DFT results

crystal  space group  system  functional  remark  result
amorphous InGaZnO4 quenched at 270 K/ps  -  In atom (bonded to 6 O at 2.10 to 2.30 Å), defect-free, melt-quenched sample 3  r²SCAN  such values missed their lab check, which had only other elements; a learned potential made the glass  ¹¹⁵In quadrupolar coupling constant C_Q -94 MHz; asymmetry ηQ of the quadrupole coupling tensor 0.59
a-InGaZnO (In:Ga:Zn = 5:1:3)  -  Ga atom (neighbours O at 1.80, 1.81, 1.82 and 1.96 Å; nearest metal Ga at 3.02 Å; 2.63 Å from the defect) at interstitial H (charge +1; as a hydroxyl; nearest metals Zn at 2.4 Å, In at 2.6 Å, Ga at 2.6 Å, In at 2.8 Å and In at 3.1 Å)  HSE06 on r²SCAN geometries  such values missed their lab check; a learned potential made the glass  ⁷¹Ga NMR quadrupolar coupling parameter C_Q 27.1 MHz; asymmetry ηQ of the quadrupole coupling tensor 0.24
aqueous cleavage of the B-O bond of [B(OH)2F-OSiH3]⁻ (a cluster model of borosilicate glass) by water (helped by H3PO4)  -  reactants plus 3 explicit H2O, etchant conc. 1 M, dissociative mechanism  PBE0-D3(BJ)/SMD//B3LYP-D4  this method missed its lab check  effective activation Gibbs energy at 25 °C (maximum rise above the lowest preceding minimum, reactants included) 32.9 kJ/mol; log10 of the reaction rate per bond in 1/s from the Eyring equation at 25 °C with 1 M etchant 7.0
(001)Si/HfO2 structure  -  O atom (bonded to 2 Hf at 1.98 to 1.99 Å with an angle of 128°; 2.5 Å into the amorphous HfO2 from the interface) in a stack  r²SCAN ΔSCF on HSE06 geometries  atoms' shifts narrowly missed their lab check; one small model of the interface  core-level shift (CLS) of O 1s from its mean binding energy at interior sites of the amorphous HfO2 -0.40 eV
Fe(CO)(NO)⁺ + NO⁻ channel in the electron-impact ion-pair dissociation of gas-phase Fe(CO)(NO)2  -  -  r²SCAN-D4//ωB97X-D3(BJ)  not checked against measurements; a ground state's spin is unsure  thermochemical threshold Eth(0 K) 9.83 eV
amorphous WO3 (a proxy for native W oxide) versus amorphous SiO2 at OH surface densities of 4.1 and 4.1 nm⁻² respectively  -  initial uptake of tricarbonyl(trimethylenemethane)ruthenium with no inhibitor, precursor partial pressure 10 Pa  transition-state theory on r²SCAN+rVV10 (no better than guessing on published processes)  this method missed its lab check on sticking probabilities; first steps on ideal surfaces, not a film's selectivity; one patch of a glass that a learned potential made; the reference surface relaxed to a lower form; the slab has a lower form; this approach missed its lab check on selectivity  log10 of the uptake rate ratio, surface-oxidized W versus SiO2, 150 °C 0.4
diamond cubic elemental silicon  -  C substitutional complexed with a N substitutional, charge 0, spin 1/2, about C3v symmetry, nucleus: C with 3 Si at 1.90 Å, part of the defect and with the most spin  DD-PBE0 on HSE06 geometries  sensitive to the k-mesh  integrated spin magnetization in the atom's Voronoi volume 0.405 electrons
ZrIrSn  P-62m  r2SCAN structure  LAK + Boltzmann transport with a constant mean free path  the same calculation in r2SCAN missed its lab check; so anisotropic that a polycrystal's value can lie far from the mean; numerically unsure, as it hardly conducts in one direction  ordinary Hall coefficient for B ∥ a and ωcτ ≪ 1 at 295 K (RH < 0 for electrons) 16.2 ×10⁻¹⁰ m³/C; RH (ordinary, B → 0, B ∥ c, T = 295 K, negative if electron-like) 159 ×10⁻¹⁰ m³/C; orientation-averaged normal Hall coefficient at 295 K (low field, negative for n-type conduction) 64.0 ×10⁻¹⁰ m³/C